Calculated properties

At the transition-state theory on r2SCAN+rVV10 level, the reaction Si-H* + SiH3Me → Si-SiH2Me* + H2 (SiH3Me = methylsilane) on (110)-oriented silicon terminated with one hydrogen per topmost surface atom (supercell area 1.25 nm², p_gas = 10 Pa) (remark: not checked against measurements) shows a lg(A/s⁻¹), desorption of the gaseous product, T = 250 °C of 11.2 and a log10[k_des(product) (s⁻¹)] at 250 °C of 11.7.

At the r2SCAN+rVV10 level, Sb adatom on a free-standing 1H-MoSe2 monolayer with a V_Se2 column vacancy (top and bottom Se of the same column missing) (adsorbed state, 79-atom supercell of the sheet) shows a HOMO energy relative to the vacuum level on the atom's side of -5.42 eV and an E_LUMO vs. vacuum level on the side with the atom of -5.12 eV.

At the r²SCAN level, polar orthorhombic (Pca21) Hf0.5Zr0.5O2 with La on 6.25% of the cation sites and compensating vacancies on 1.56% of the O sites ((111) film at -1% biaxial strain, one quasi-random Hf15Zr15La2O63 cell, single domain, axis 1 the long one and 3 along the polarization as counted from fluorite) (remark: not checked against measurements) shows a stiffness matrix element C11 of 361 GPa, a stiffness matrix element C22 of 365 GPa, a stiffness matrix element C33 of 372 GPa, a stiffness matrix element C23 of 124 GPa, a stiffness matrix element C13 of 115 GPa and a stiffness matrix element C12 of 143 GPa.

According to PBE0-D3(BJ)//ωB97X-D3(BJ), gaseous NiOF (name: fluorooxonickel) (remark: not checked against measurements) has a VEA of 2.98 eV, an EA_adiab of 3.00 eV and a vertical detachment energy of the anion of 3.09 eV.

At the r²SCAN level, a V_O center in sinoite (Si2N2O) (charge -2, atom: Si with 3 N at 1.77 to 2.10 Å and 2 Si at 2.37 to 2.41 Å, 1.2 Å from the defect) (remark: the vacancy's electrons may be shared out unevenly) shows a ground-state Bader charge of Si of 1.71 e and a Δq_Bader(Si) relative to the pristine bulk of -1.42 e.

According to r2SCAN+rVV10, the reaction Mo(MeCp)(CO)2(NO) → O* + C8H7MoNO2* (Mo(MeCp)(CO)2(NO) = dicarbonyl(methylcyclopentadienyl)(nitrosyl)molybdenum) on clean (0001) facet of Co (0.84 nm² supercell) (remark: other bonds change too) has a dTS(N–O) of the bond cleaved in the reaction of 1.63 Å, a lower bound on ν_imag of the transition state of 525 1/cm and a ZPE correction to the transition-state energy, relative to the separated reactants of -0.14 eV.

At the ωB97M(2)//PBE0-D3(BJ) level, the gas-phase reaction MoCl5(NMe3) → MoCl5 + NMe3 (remark: this method missed its lab check) shows a bond dissociation enthalpy at 298 K of 96.1 kJ/mol.

At the r2SCAN ΔSCF level, a Zn atom (neighbours O at 1.98, 1.99 and 2.00 Å; H at 1.60 Å; nearest metal Zn at 2.75 Å; 1.6 Å from the defect) at an O vacancy holding one H (charge -1; as H on metal; the missing O was bonded to 1 Ga and 3 Zn; nearest metals Zn at 1.8 Å, Zn at 1.9 Å, Zn at 2.0 Å, Ga at 3.0 Å and In at 3.3 Å) in InGaZnO4 in the amorphous phase (remark: not checked against measurements; a learned potential made the glass; it may ionize in a larger cell; metals trap two of the electrons, and in HSE06 such forms are almost never as stable as charge +1; without the cell's charged background, about 0.2 eV higher per unit of positive charge) shows a Zn 2p core-level binding energy shift relative to the Zn average in the defect-free film of 0.16 eV.

At the r2SCAN+rVV10 level, thiophene adsorbed on bare W(110) (adsorbed as the whole molecule, 0.88 per square nanometre) (remark: at best metastable, as a reacted form is lower in r2SCAN+rVV10) shows a shortest adsorbate–surface C–W distance of 2.16 Å, a shortest adsorbate–surface S–W distance of 2.47 Å, a largest change in C-C bond length on adsorption of 0.111 Å and a largest Δr(S–C) upon adsorption of 0.100 Å.

According to HSE06-D3(BJ)//r2SCAN+rVV10, the reaction O-MoCl4* + NH3 → O-MoCl3(NH2)* + HCl (co-reactant's ligand exchange; following O-H* + MoCl5 → O-MoCl4* + HCl; the grafted Mo is bonded to one O of the surface) on hydroxylated (101) surface of α-cristobalite SiO2, 4.9 OH nm⁻², all single silanols (1.63 nm² surface cell) (remark: r2SCAN+rVV10 missed its lab check on barriers) has an Ea (relative to the adsorbed state) of 1.38 eV, a saddle-point energy relative to the separated reactants of -0.03 eV, an Ea,rev (from adsorbed products) of 0.18 eV and a ΔE‡_overall, largest rise from any state to a subsequent one, desorption step included of 1.74 eV.

According to optB88-vdW//rev-vdW-DF2, the reaction Ru(C6H6)(chd)(g) + 3 [Al(N(CH3)2)3]2(g) → RuAl6(s) + chd(g) + C6H6(g) + 17/2 HN(CH3)2(g) + 19/2 CH3NCH2(g) + 1/2 H2(g) (chd: 1,3-cyclohexadiene) (remark: this method missed its lab check, putting depositions too far uphill) has a ΔE_rxn (electronic) of 19.98 eV, a free energy change of the reaction at 200 °C, 1 bar of each gas of 5.39 eV, a free energy change of the reaction at 300 °C, 1 bar of each gas of 2.61 eV and a free energy change of the reaction at 400 °C, 1 bar of each gas of -0.15 eV.

According to LAK on r2SCAN geometries, an O atom (bonded to 1 In and 3 Zn at 1.95 to 2.27 Å) (the higher in coupling of 2 such) in amorphous indium zinc oxide with an atomic In:Zn ratio of 1:2 (pristine structure from quench run 2) (remark: such values missed their lab check; a learned potential made the glass) has a ¹⁷O QCC (C_Q) of -2.18 MHz.

According to r2SCAN+rVV10//rev-vdW-DF2, *C2H2 + *O → *CHC + *OH on Ru(0001) (remark: not checked against measurements) has a surface reaction energy ΔE, each adsorbate in its own cell of 0.65 eV.

At the LAK on r2SCAN geometries level, an O atom (bonded to 3 In and 1 Zn; 3.86 Å from the defect) at interstitial H (charge -1; as a hydroxyl; nearest metals Zn at 2.2 Å, In at 2.4 Å, In at 2.6 Å, In at 2.7 Å and Ga at 3.0 Å) in amorphous In-Ga-Zn-O (In:Ga:Zn = 3:1:2) (remark: such values missed their lab check; a learned potential made the glass; metals trap two of the electrons, and in HSE06 such forms are almost never as stable as charge +1) shows a ¹⁷O QCC (C_Q) of 3.07 MHz.

According to ωB97M-V//ωB97X-D3(BJ), the gas-phase dissociation NiBr(NH2) → Ni(NH2) + Br (remark: not checked against measurements) has a dissociation energy at 0 K of 3.55 eV.

According to r2SCAN+rVV10, wz-GaN:Zn,Si with 16.7% Zn and 16.7% Si as percentages of all cation sites (film orientation (0001), -2% biaxial strain, Ga32Zn8Si8N48 simulation cell, one quasi-random structure) (remark: not checked against measurements) has a thickness-extensional coupling factor squared, k_t² of 0.6 %.